{"compound": "low quartz (SiO₂)", "system": "Y substituting for Si, net spin 1 μB at charge 0 and 0 μB at charge -1", "method": "r²SCAN", "remark": "it has rearranged away from the named sites; such energies were too low in their lab check", "vertical PL energy, conduction band electron captured by the defect at q = 0 [eV]": 5.06, "E_abs for electron photoemission to the conduction band from q = -1 (vertical) [eV]": 6.23, "Eem^vert (h⁺ capture, initial q = -1) [eV]": 0.38, "vertical photoionisation energy for hole release from charge state 0 [eV]": 1.54}